Computed values

PET-OMat-S (machine-learned potential) predicts that hexagonal IrRh2Co9 in P-62m, hexagonal has a K0 of 189 GPa.
PBEsol predicts that rhombohedral In3Ga2P2As3 in R3m, rhombohedral has a K0 of 64 GPa.
vdW-DF-cx gives tetragonal SnSiC2 in P-4m2, tetragonal a K0 of 161 GPa.
In the lab, Al2O3 (R-3c) shows a bulk modulus of 253 GPa (corundum, isothermal, ruby, powder XRD). PBEsol+D3(BJ) gives α-Al2O3 a K0 of 243 GPa.
PET-OMAD-S (machine-learned potential) predicts that orthorhombic In2Ga2AsN3 in Fmm2, orthorhombic has a K0 of 117 GPa.
Experimentally, HfN (Fm-3m) has a bulk modulus of 306 GPa (rock salt). r²SCAN predicts that delta-HfN has a K0 of 284 GPa.
MACE-MPA-0 (machine-learned potential) predicts that orthorhombic RuCuAl2 in Cmme, orthorhombic has a K0 of 162 GPa.
PET-MAD-S 1.6+D3(BJ) (machine-learned potential) gives tetragonal Al5P2As3 in I-4m2, tetragonal a K0 of 74 GPa.
MACE-MPA-0 (machine-learned potential) predicts that tetragonal AuGaGeTe4 in I-4, tetragonal has a K0 of 27 GPa.
PBEsol gives monoclinic K2Y2S3O in Pm, monoclinic a K0 of 43 GPa.
PBEsol gives SnSi2Ge3 in I-4m2 a K0 of 71 GPa.
MACE-MPA-0 (machine-learned potential) gives monoclinic Mn2FeCo2Ni7 in Pm, monoclinic a K0 of 188 GPa.
SevenNet-l3i5 (machine-learned potential) gives monoclinic InGa2AlSb2As2 in Cm, monoclinic a K0 of 48 GPa.
MACE-MPA-0 (machine-learned potential) gives tetragonal Hf2TiNbO8 in I-4m2, tetragonal a K0 of 254 GPa.
As measured, Ag (Fm-3m) has a bulk modulus of 103.6 GPa (fcc, 298 K). PBEsol predicts that Ag in Fm-3m has a K0 of 119 GPa.
PET-OMat-S (machine-learned potential) predicts that orthorhombic Ta2NbSi6 in C222, orthorhombic has a K0 of 178 GPa.
SevenNet-l3i5 (machine-learned potential) predicts that orthorhombic SnSi2C3 in Cmc21, orthorhombic has a K0 of 175 GPa.
PET-MAD-S 1.6 (machine-learned potential) predicts that CsK3Se6 in Cm has a K0 of 16 GPa.
PBEsol predicts that tetragonal Na6AsPSe8 in P-4, tetragonal has a K0 of 23 GPa.
PET-OMAD-S+D3(BJ) (machine-learned potential) gives trigonal Hg3Zn3TeS2Se3 in P31m, trigonal a K0 of 61 GPa.
PET-OMAD-S (machine-learned potential) predicts that monoclinic PbSi3C3Sn in Pm, monoclinic has a K0 of 92 GPa.
PBEsol gives monoclinic BaSrTe2O6 in Pm, monoclinic a K0 of 51 GPa.
PBE gives cubic Pb4Se3S in Pm-3m, cubic a K0 of 48 GPa.
MACE-MPA-0 (machine-learned potential) predicts that orthorhombic Ti2NbVSi8 in C222, orthorhombic has a K0 of 163 GPa.